Simulation summary

## H3PO4-aided aqueous reaction of water with the SiCN model cluster Si(NH2)3-NHSi(CH3)3 that breaks the Si–N bond, 3 additional explicit H₂O, etchant at 1 mol L⁻¹, alternative pathway (associative) rather than the lowest found
ωB97M-V/SMD//B3LYP-D4 results
remark: this method missed its lab check; rough, as a constrained structure stands in for a saddle; ωB97M-V's Si-N barriers are far below those from measured etch rates
Δ‡G at 25 °C (greatest increase from the reactants or any preceding local minimum): 40.5 kJ mol⁻¹

## In-As bond-breaking step in wet etching of InAs (modeled by the In(OH)2(H2O)-AsH2 cluster) by liquid water, no extra explicit H2O, [etchant] = 1 M, hydrolytic pathway
DLPNO-CCSD(T)/CBS//B3LYP-D4 plus ωB97M-V/SMD solvation results
remark: this method missed its lab check; the metal has fewer neighbors than in many solids, so may react far more easily than its film; the metal may hold too few waters; ωB97M-V's barriers on metals are below measured ones
Δ‡G at 25 °C (greatest increase from the reactants or any preceding local minimum): 124.9 kJ mol⁻¹
log10 of the pseudo-first-order Eyring rate constant per bond in s⁻¹ at 25 °C in pure water: -9.1

## Si–H bond scission by HF(aq) in the Si(SiH3)3–H cluster model of Si, direct path (no adduct), 1 extra explicit water, 1 M etchant
PBE0-D3(BJ)/SMD//B3LYP-D4 results
remark: this method missed its lab check
Δ‡G at 25 °C (greatest increase from the reactants or any preceding local minimum): 150.2 kJ mol⁻¹
log10 of the Eyring rate constant per bond (s⁻¹) at 25 °C and 1 M etchant: -13.5

## OH⁻-mediated Si–O bond scission in the SiO2 model cluster SiF3-OSiH3 in water, 4 additional explicit H₂O, etchant at 1 mol L⁻¹, alternative pathway (associative) rather than the lowest found
ωB97M-V/C-PCM//B3LYP-D4 results
remark: this method missed its lab check; rough, as a constrained structure stands in for a saddle
Δ‡G at 25 °C (greatest increase from the reactants or any preceding local minimum): 66.4 kJ mol⁻¹

## the aqueous cleavage of the Si-O bond of SiF3-OZr(OH)3 (a cluster model of a silicate of Zr) by OH⁻, 3 further explicit waters, etchant at 1 mol/L, an alternative to the lowest path found, associative path
r2SCAN-D4/SMD//B3LYP-D4 results
remark: this method missed its lab check; the metal has fewer neighbors than in many solids, so may react far more easily than its film; the metal may hold too few waters; forms with a further bridge, which can be much lower, were left out
Δ‡G at 25 °C (greatest increase from the reactants or any preceding local minimum): 58.4 kJ mol⁻¹

## H3PO4-mediated aqueous Si–O bond hydrolysis in the Si(NH2)(OH)2-OSiH3 cluster model of SiO_xN_y, 3 additional explicit H₂O, etchant at 1 mol L⁻¹, alternative pathway (associative) rather than the lowest found
ωB97M-V/C-PCM//B3LYP-D4 results
remark: this method missed its lab check
Δ‡G at 25 °C (greatest increase from the reactants or any preceding local minimum): 67.6 kJ mol⁻¹

## Si–N bond cleavage by aqueous HF2⁻ in the silicon nitride cluster model SiF3-NHSiH3, associative attack at 1 molar etchant, with 2 more water molecules included explicitly
DLPNO-CCSD(T)/CBS//B3LYP-D4 plus ωB97M-V/SMD solvation results
remark: this method missed its lab check; a deeper minimum may come first, from which it would be higher; ωB97M-V's Si-N barriers are far below those from measured etch rates
Δ‡G at 25 °C (greatest increase from the reactants or any preceding local minimum): 25.7 kJ mol⁻¹
log10 of the Eyring rate constant per bond (s⁻¹) at 25 °C and 1 M etchant: 8.3

## aqueous cleavage of the Si-Ge bond of SiH2-Ge on an edge of a ten-atom cage cut from silicon and capped with H, as on a (100) face, with Si elsewhere (a cluster model of SiGe) by water, pure water, 3 explicit water molecules added, associative alternative to the lowest pathway identified
ωB97M-V/C-PCM//B3LYP-D4 results
remark: this method missed its lab check; rough, as a constrained structure stands in for a saddle; a structure keeps a stray imaginary mode; ωB97M-V's barriers for Ge and SiGe are far above those from measured etch rates
Δ‡G at 25 °C (greatest increase from the reactants or any preceding local minimum): 119.9 kJ mol⁻¹

## NH3-aided aqueous reaction of water with the AlN model cluster Al(OH)2(H2O)-NHAl(OH)2(H2O) that breaks the Al–N bond, with 3 extra water molecules treated explicitly, 1 mol L⁻¹ etchant, via hydrolysis
ωB97M-V/SMD//B3LYP-D4 results
remark: this method missed its lab check; the metal has fewer neighbors than in many solids, so may react far more easily than its film; the metal may hold too few waters; ωB97M-V's barriers on metals are below measured ones; forms with a further bridge, which can be much lower, were left out
Δ‡G at 25 °C (greatest increase from the reactants or any preceding local minimum): 47.0 kJ mol⁻¹
log10 of the Eyring rate constant per bond (s⁻¹) at 25 °C and 1 M etchant: 4.6

## aqueous TaO(OH)2-OTaO(OH)2 + H3PO4 reaction (Ta–O cleavage, Ta2O5 cluster model), 2 additional explicit H₂O, etchant at 1 mol L⁻¹, path starting with binding of the new group at the metal center
ωB97M-V/C-PCM//B3LYP-D4 results
remark: this method missed its lab check; a lower path may exist; the metal has fewer neighbors than in many solids, so may react far more easily than its film; the metal may hold too few waters; ωB97M-V's barriers on metals are below measured ones; forms with a further bridge, which can be much lower, were left out
Δ‡G at 25 °C (greatest increase from the reactants or any preceding local minimum): 93.8 kJ mol⁻¹
log10 of the Eyring rate constant per bond (s⁻¹) at 25 °C and 1 M etchant: -3.6

## hydrolytic Si–N bond cleavage in the silicon nitride model cluster Si(NH2)3–N(SiH3)2 by water with CH₃COOH assistance in the aqueous phase, associative attack at 1 molar etchant, with 3 more water molecules included explicitly
ωB97M-V/C-PCM//B3LYP-D4 results
remark: this method missed its lab check; probably overstates the barrier, as another protonated group would leave first; ωB97M-V's Si-N barriers are far below those from measured etch rates
Gibbs energy of activation at 25 °C taken as the largest increase from the reactants or any preceding minimum on or off the reaction path: 59.2 kJ mol⁻¹
log10 of the Eyring rate constant per bond (s⁻¹) at 25 °C and 1 M etchant: 2.4

## HF2⁻-mediated Sn–O bond scission in the SnO2 model cluster Sn(OH)F2-OSn(OH)3 in water, 3 additional explicit H₂O, etchant at 1 mol L⁻¹, path starting with binding of the new group at the metal center
ωB97M-V/C-PCM//B3LYP-D4 results
remark: this method missed its lab check; the metal has fewer neighbors than in many solids, so may react far more easily than its film; the metal may hold too few waters; ωB97M-V's barriers on metals are below measured ones; forms with a further bridge, which can be much lower, were left out
Δ‡G at 25 °C (greatest increase from the reactants or any preceding local minimum): 78.1 kJ mol⁻¹
log10 of the Eyring rate constant per bond (s⁻¹) at 25 °C and 1 M etchant: -0.9